* amorphous oxide with a metal composition of In:Ga:Zn = 5:1:6, O atom (bonded to 1 In and 3 Zn; 3.21 Å from the defect) at interstitial H (charge -1; as a hydroxyl; nearest metals Zn at 2.6 Å, In at 2.7 Å, Ga at 2.8 Å, Zn at 2.8 Å and In at 2.8 Å): LAK on r2SCAN geometries (remark: such values missed their lab check; a learned potential made the glass; it may ionize in a larger cell; metals trap two of the electrons, and in HSE06 such forms are almost never as stable as charge +1; the sign means little, as η is near 1) oxygen-17 quadrupolar coupling C_Q 2.44 MHz
* amorphous ternary oxide containing gallium and zinc in a mole ratio of 5 to 1, O atom (bonded to 3 Ga; 2.38 Å from the defect) at interstitial H (charge +1; as a hydroxyl; nearest metals Ga at 2.4 Å, Ga at 2.4 Å, Ga at 2.5 Å, Ga at 2.9 Å and Zn at 3.1 Å): LAK on r2SCAN geometries (remark: such values missed their lab check; a learned potential made the glass) oxygen-17 quadrupolar coupling C_Q 6.01 MHz
* OH-terminated m-HfO2(-111) (terminal OH: 2.3 nm⁻², bridging OH: 2.3 nm⁻²), surface O atom (bonded to H and 3 Hf; donating an H bond to Cl; 1.1 Å below the adsorbate-free surface's top heavy atom) beside reacted SiMeCl3 (split into CH3Cl2Si (on Hf and O) and Cl (on Hf)), coverage 0.76 × 10¹⁴ cm⁻²: r2SCAN on r2SCAN+rVV10 geometries (remark: other products may be lower) ground-state QTAIM charge of O -1.37 e, O Bader charge (core-hole state, incl. hole charge) -0.88 e
* amorphous oxide with a metal composition of In:Ga:Zn = 5:1:3, In atom (bonded to 4 O; 3.06 Å from the defect) at interstitial H (charge +1; as a hydroxyl; nearest metals In at 2.5 Å, Ga at 2.5 Å, Zn at 2.9 Å, In at 2.9 Å and In at 3.1 Å): LAK on r2SCAN geometries (remark: such values missed their lab check, which had only other elements; a learned potential made the glass; includes a lasting rearrangement of the glass) indium-115 quadrupolar coupling C_Q 250 MHz
* thermal ALD of Ru on Ru(10-11) from Ru(acac)2(CO)2, then O3, doses: 10 Pa for 2 s then 100 Pa for 10 s, with 5 s purges, acac: acetylacetonate: a mean-field microkinetic model on RPBE//rev-vdW-DF2 (worse than guessing on published processes) (remark: this model missed its lab check; the precursor already loosens a ligand as it lands; the model has no sink for the precursor's carbon, so any that stays limits growth; saturation is unsure, as dense layers rebuild the surface; etching; that may be false, as this functional puts deposition too far uphill; etching may be this functional's error) net Ru deposition per ALD cycle at 400 °C -0.46 atoms/nm²
* amorphous SiO2 with 4.1 OH per nm², adsorbed product of the step O-H* + SiHMe(OEt)2 → O-SiHMe(OEt)* + EtOH, coverage 0.69 per nm²: r2SCAN on r2SCAN+rVV10 geometries (remark: one small patch, and a learned potential made the glass; the surface is metastable, as it has a lower form; the product may have lower forms) change in vacuum level on adsorption (after minus before) -0.06 eV
* SiH3SiH2 adsorbed on Si-terminated CoSi2(111) precovered with 2.7 (Cp) per nm², 1.49 nm² cell: RPBE//rev-vdW-DF2 (remark: the same calculation in rev-vdW-DF2 missed its lab check on clean surfaces; the layer rearranges into a higher form than its reference, and a lower one may exist; a bond is so stretched that an adsorbate may be little more than its pieces; the search may have missed a lower arrangement of the layer; the clean surface was searched harder than the layer; the clean surface's cell may differ in width) change in adsorption energy relative to the clean surface (positive = weaker binding) 0.74 eV
* aqueous oxidation of the Si-Sb bond of SiF3-SbH2 (a cluster model of antimony-doped silicon) by peracetic acid, extra explicit H2O: 3, etchant: 1 mol/L, reaction type: multistep oxidation: ωB97M-V/SMD//B3LYP-D4 (remark: this method missed its lab check) Gibbs free energy of association of the separated reactants into the reactant complex at 25 °C 29.4 kJ mol⁻¹, Gibbs free energy of the first transition state (Si-O bond formation and H transfer) relative to the separated reactants at 25 °C 42.4 kJ mol⁻¹, ΔG_IM relative to the sum of the isolated reactants (adduct intermediate, T = 25 °C) 31.1 kJ mol⁻¹, Gibbs energy of the second transition state relative to the separated reactants (Si-O forms, Sb-O forms, Si-Sb breaks, O-O breaks and H transfer, 25 °C) 50.0 kJ/mol, Gibbs free energy of the product complex relative to the separated reactants at 25 °C -417.4 kJ mol⁻¹